- In₂Te₂S [I4₁md], conduction electrons: HSE06 + spin-orbit coupling absolute Seebeck coefficient S(T = 600 K) at doping level N = 1e+18 cm⁻³ -564 μV K⁻¹, absolute Seebeck coefficient S(T = 600 K) at doping level N = 1e+19 cm⁻³ -375 μV K⁻¹, absolute Seebeck coefficient S(T = 600 K) at doping level N = 1e+20 cm⁻³ -222 μV K⁻¹, absolute Seebeck coefficient S(T = 600 K) at doping level N = 1e+21 cm⁻³ -89 μV K⁻¹
- Ti₃Sc₄O₁₂ [P1]: r2SCAN strongest IR peak position 381 cm^-1, absolute infrared intensity of the most intense band 1983 km/mol, total IR intensity 26670 km/mol, highest polar longitudinal optical phonon frequency 805 cm^-1
- UBa₂Li₂S₅ [C2/m]: r2SCAN one-dimensional rms displacement of Li atoms at 0 K 0.090 Å, one-dimensional rms displacement of Ba atoms at 0 K 0.041 Å, one-dimensional rms displacement of U atoms at 0 K 0.031 Å, one-dimensional rms displacement of S atoms at 0 K 0.055 Å
- TaAgCa₂O₆ [P2₁/m], conduction electrons: HSE06 + spin-orbit coupling maximum PF/τ at room temperature 7.4 ×10¹⁰ W/(m K² s), maximum PF/τ at 600 K 21 ×10¹⁰ W/(m K² s), maximum PF/τ at 900 K 32 ×10¹⁰ W/(m K² s)
- BaCuSi2O6 [I41/acd], at 600 K: r2SCAN median phonon mean free path for heat conduction 1.0 nm, median group velocity v_g of the heat carriers 2.1 km s⁻¹, τ_median of heat-conducting phonons 0.54 ps
- CoBa₂F₆ [Cmce]: r2SCAN+U one-dimensional rms displacement of Ba atoms at 298 K 0.094 Å, one-dimensional rms displacement of Co atoms at 298 K 0.090 Å, one-dimensional rms displacement of F atoms at 298 K 0.118 Å
- Pt₇Sb [Fm3̄m]: PBEsol + spin-orbit coupling Δ_SC 0.068 meV, London penetration depth λ_L 74 nm, coherence length 490 nm, γ (with electron-phonon mass enhancement) 31 mJ/(K² mol of formula units), N_↑(E_F) + N_↓(E_F) 1.13 per eV per atom, ħω_p 3.2 eV
- ZrMnF₆ [R3̄]: r2SCAN+U hull distance 16 meV atom⁻¹, D_calc 3.28 g cm⁻³; vs lab value: density = 3.18 g/cm³ (hexagonal, LiSbF6 type, X-ray density)
- Gd₂Si₂O₇ [P2₁/c], absolute temperature 300 K: r2SCAN median phonon mean free path for heat conduction 37 nm, median group velocity v_g of the heat carriers 2.8 km s⁻¹, τ_median of heat-conducting phonons 12 ps
- CaSF [Cmce]: r2SCAN mean Ca on-site force constant 102 N/m, mean S on-site force constant 138 N/m, mean F on-site force constant 72 N/m
- zircon-type VYO₄, conduction electrons: HSE06 + spin-orbit coupling absolute Seebeck coefficient S(T = 600 K) at doping level N = 1e+18 cm⁻³ -601 μV K⁻¹, absolute Seebeck coefficient S(T = 600 K) at doping level N = 1e+19 cm⁻³ -403 μV K⁻¹, absolute Seebeck coefficient S(T = 600 K) at doping level N = 1e+20 cm⁻³ -213 μV K⁻¹, absolute Seebeck coefficient S(T = 600 K) at doping level N = 1e+21 cm⁻³ -70 μV K⁻¹
- PrYbSe3 [Cmcm], at 300 K: r2SCAN+rVV10 phonon thermal conductivity along the a axis 3.4 W/mK, lattice thermal conductivity κ_l in the b direction 1.5 W/mK, c-axis lattice thermal conductivity 1.7 W/mK
- K2SiP2 [Ibam]: r2SCAN and r2SCAN+rVV10 ε_∞ 5.03, vibrational part of the static dielectric constant 3.72, RI 2.24, optical anisotropy Δn 0.481, sub-bandgap reflectance 0.147, electronic contribution to the polarizability 18.2 Å³ per formula unit
- scheelite-type ZrGeO₄, O 1s core electrons, reference: IrO2, in space group 136: r2SCAN E_B measured from E_VBM 528.34 eV, core-level binding energy shift -1.66 eV, initial-state CLS -3.39 eV, screening contribution to the core-level shift 1.73 eV
- B₂S₂O₉ [C2], absolute temperature 300 K: r2SCAN+rVV10 median group velocity v_g of the heat carriers in the direction of maximum thermal conductivity 3.0 km s⁻¹, median relaxation time of heat-carrying phonons along the highest-κ direction 6.2 ps
- ScInO3 [R-3], electrons: HSE06 + spin-orbit coupling maximum PF/τ at room temperature 2.7 ×10¹⁰ W/(m K² s), maximum PF/τ at 600 K 7.4 ×10¹⁰ W/(m K² s), maximum PF/τ at 900 K 13 ×10¹⁰ W/(m K² s)